Calculated properties

r2SCAN+rVV10+SOC run on A15 Nb3Sn in Pm-3n, Sb substituting for Sn, 1 in 8 finished: mean density of states in a window of roughly ±0.4 eV centred on EF = 1.068 states/eV per atom